First-principles data

At the PET-OMat-S (machine-learned potential) level, Cu5CoPt2Ni6 [Cm] (remark: doubtful: the cell and its end members may not have kept one structure) shows a formation energy referenced to the Cm phases of Cu5Co3Ni6 and Cu5Pt3Ni6 of 8.056 meV atom⁻¹.